DFT results

At the r2SCAN+U level, triclinic Mg3V4(PO4)6 (P-1) shows a magnetic moment of 0.00 μB/atom.
At the r2SCAN+U level, monoclinic ScV2O6 (Cm) shows a bulk modulus of 138 GPa.
According to DFT-r2SCAN, the (01-12) surface plane of rhombohedral Lu2Rh3Ge (R-3m) has a work function of 3.87 eV.
According to DFT-r2SCAN, hexagonal EuAl12O19 (P63mc) (remark: the magnetic order is undecided) has a magnetic moment of 0.22 μB/atom.
According to r2SCAN+rVV10, the (0001) surface plane of trigonal Ta2NiSe4 (P-3m1) has a surface energy of 0.20 J/m2.
According to DFT-r2SCAN, rhombohedral CdAlBiTe (R3m) (remark: no self-trapped carrier was found) has a hole self-trapping energy of 0.00 eV.
According to QSGW, In2SnTe (I-42d) has a least direct gap by QSGW of 0.32 eV.
According to DFT-r2SCAN, rhombohedral Dy2AuZn16 (R3m) has a volume of 15.5 Å³/atom.
At the DFT-r2SCAN level, the (11-21) surface plane of hexagonal Y6MnBi2 (P-62m) shows a surface energy of 1.02 J/m2.
At the a learned potential, on slabs that it relaxed and DFT didn't level, tetragonal Rh4Zn3Al (P4/mmm) shows a mean surface energy of the equilibrium shape, from slabs that a learned potential relaxed and DFT didn't of 2.40 J/m², a share of the equilibrium shape on its main form of face, from slabs that a learned potential relaxed and DFT didn't of 41.9 %, a flatness of the equilibrium shape, from slabs that a learned potential relaxed and DFT didn't of 1.05, an elongation of the equilibrium shape, from slabs that a learned potential relaxed and DFT didn't of 1 and a sphericity of the equilibrium shape, from slabs that a learned potential relaxed and DFT didn't of 0.96.
According to DFT-r2SCAN, hexagonal Zr5CSb3 (P63/mcm) (without spin polarization) has a volume of 20.0 Å³/atom.
At the DFT-r2SCAN level, tetragonal Fe5AlSi4 (P4/mmm) shows a formation energy of -0.28 eV/atom.
According to DFT-r2SCAN, the (211) surface of BeCdGe2P4 (I-42m) has a surface energy of 0.85 J/m2.
At the DFT-HSE06 level, tetragonal Zn2HfO4 (P4122) shows a calculated band gap of 4.59 eV.
At the DFT-r2SCAN level, rhombohedral Np2Ru3Ge (R-3m) shows a bulk modulus of 155 GPa.
At the DFT-r2SCAN level, the (11-23) surface plane of rhombohedral Co3Ru4 (R-3m) (remark: perhaps lowered by a distortion) shows a surface energy of 2.46 J/m2.